DFT results

With B3LYP, we obtain for Ca3S2Se [P-3m1] a theoretical smallest direct gap of 4.392 eV.

Calculations on trigonal Cs6SSeTe2 [P3, No. 143] (in the unit cell of Fr6Te2SeS) with r²SCAN+SOC yield a theoretical smallest direct gap of 1.907 eV.

Calculations on PbCdSe2 [R-3m] (-1% uniaxial strain along [0001]) with HSE06 yield a theoretical smallest direct gap of 1.279 eV.

With PBE0-1/3, we obtain for trigonal ordered Hf0.2Zr0.8Se2 [P-3m1, No. 164] (ε_[11-20] = +2%, uniaxial) a theoretical smallest direct gap of 2.777 eV.

With HISS+SOC, we obtain for cubic Ge2Lu2O7 [Fd-3m, No. 227] (in the unit cell of Lu2Si2O7) a theoretical smallest direct gap of 7.962 eV.

Calculations on Cs2TeF4Cl2 [I4/mmm] with r²SCAN yield a theoretical smallest direct gap of 3.413 eV.

Calculations on rhombohedral Al2Ga2In3P7 [R3m, No. 160] with PBEsol yield a theoretical smallest direct gap of 1.048 eV.

Calculations on rhombohedral HLi [R3m, No. 160] with GLLB-SC yield a theoretical smallest direct gap of 6.513 eV.